(110) Ga3Rh2Ru surface in P4/mmm, no. 123, film 8.5 angstroms in thickness by hybrid DFT (HSE06) -> near-Fermi-level density of states (DOS, window half-width ≈ 0.2 eV) 0.323 states/eV per atom
(100) Ga5Mg surface in C2/m, no. 12, film 9.1 angstroms in thickness by DFT (PBEsol) (remark: doubtful) -> near-Fermi-level density of states (DOS, window half-width ≈ 0.2 eV) 0.306 states/eV per atom
(001) CoFe5Hf6 surface in Immm, no. 71, film 6.6 angstroms in thickness by DFT (PBEsol) -> near-Fermi-level density of states (DOS, window half-width ≈ 0.2 eV) 1.180 states/eV per atom, spin polarization ratio near the Fermi energy -38.66 %, maximum local spin moment 0.907 Bohr magnetons
ThSb (thorium monoantimonide) in Pm-3m, no. 221, (110) surface plane, film 13.5 angstroms in thickness by DFT (PBEsol) -> near-Fermi-level density of states (DOS, window half-width ≈ 0.2 eV) 0.975 states/eV per atom
Au4Cu2Zn3 in C2/m by DFT (PBEsol) -> near-Fermi-level density of states (DOS, window half-width ≈ 0.2 eV) 0.274 states/eV per atom
NiLu in Pnma, no. 62 by r²SCAN+rVV10 -> near-Fermi-level density of states (DOS, window half-width ≈ 0.2 eV) 0.590 states/eV per atom
AlFe2Si in P4/mmm, no. 123 by DFT (PBEsol) -> near-Fermi-level density of states (DOS, window half-width ≈ 0.2 eV) 0.876 states/eV per atom, Fermi-surface average of vF 2.821 10⁵ m/s, modulus of rigidity (Hill average) 138.3 GPa, Hill-averaged Young's modulus 344.6 GPa, elastic stiffness constant C11 383.2 GPa, elastic stiffness constant C12 153.3 GPa
RuIr5Ga4 in P4/mmm, (110) surface, 8.0 Å film by hybrid DFT (HSE06) -> near-Fermi-level density of states (DOS, window half-width ≈ 0.2 eV) 0.406 states/eV per atom
Ga2AgRhLa in P4/nmm, no. 129 by r²SCAN+D3(BJ)-ATM+SOC -> near-Fermi-level density of states (DOS, window half-width ≈ 0.2 eV) 0.497 states/eV per atom
Pt3CuAl2 in P4/mmm by DFT-LDA -> near-Fermi-level density of states (DOS, window half-width ≈ 0.2 eV) 0.323 states/eV per atom
NiAu2Sn4 in C2/m, (001) surface, 5.8 Å film by DFT (r2SCAN) (remark: doubtful) -> near-Fermi-level density of states (DOS, window half-width ≈ 0.2 eV) 0.490 states/eV per atom
(100) AlWO4 surface in Cmmm, no. 65, film 12.7 angstroms in thickness by hybrid DFT (HSE06) -> near-Fermi-level density of states (DOS, window half-width ≈ 0.2 eV) 0.073 states/eV per atom
(100) Ni2PtCo surface in I4/mmm, no. 139, film 5.4 angstroms in thickness by hybrid DFT (HSE06) (remark: doubtful) -> near-Fermi-level density of states (DOS, window half-width ≈ 0.2 eV) 0.292 states/eV per atom
(11-20) GaVO2 surface in R-3m, no. 166, film 6.9 angstroms in thickness by hybrid DFT (HSE06) -> near-Fermi-level density of states (DOS, window half-width ≈ 0.2 eV) 0.208 states/eV per atom
(101) VTi4Ge3 surface in I4/mcm, no. 140, film 4.4 angstroms in thickness by HSE12s -> near-Fermi-level density of states (DOS, window half-width ≈ 0.2 eV) 0.792 states/eV per atom
Mg3Y3IrZn2 in P-62m by DFT (PBEsol) -> near-Fermi-level density of states (DOS, window half-width ≈ 0.2 eV) 1.143 states/eV per atom